Simulation summary

[r2SCAN meta-GGA] cubic CrF6KRb2 in Fm-3m, #225: magnetisation μ0M in r2SCAN = 0.20 T
[r2SCAN meta-GGA] Cs2F6FeK double perovskite: magnetisation μ0M in r2SCAN = 0.32 T
[r2SCAN meta-GGA] AcMnGe in I41md: magnetisation μ0M in r2SCAN = 0.00 T
[r2SCAN meta-GGA] KRuF6 in R-3m: magnetisation μ0M in r2SCAN = 0.00 T
[r2SCAN meta-GGA] tetragonal F6LuMo in P4/m, #83: magnetisation μ0M in r2SCAN = 0.00 T